Task: estimate the DFT (PBEsol) result for Ti5C2N3 (space group No. 187).
Answer: formation energy -1.0 eV per atom

Task: estimate the mBEEF result for RhNiZn2 (space group No. 225).
Answer: formation energy -0.3 eV per atom

Task: estimate the rMS-RPBEl result for Al6AsN5 (space group No. 157) (remark: doubtful: it includes the strain energy of another functional's geometry).
Answer: formation energy -1.0 eV per atom

Task: estimate the DFT-LDA result for ScAgPtZn (space group No. 216).
Answer: formation energy -0.6 eV per atom

Task: estimate the mBEEF result for Sn4Se5S3 (space group Cm).
Answer: formation energy -0.4 eV per atom

Task: estimate the SevenNet-l3i5 (machine-learned potential) result for Sc2OS (space group No. 166).
Answer: formation energy -2.4 eV per atom

Task: estimate the DFT (PBEsol) result for ZnGa2ZrN4 (space group No. 82).
Answer: formation energy -0.7 eV per atom

Task: estimate the r2SCAN+D4 result for Na2LiAgAu2C6 (space group No. 5) (remark: doubtful: it includes the strain energy of another functional's geometry).
Answer: formation energy 0.3 eV per atom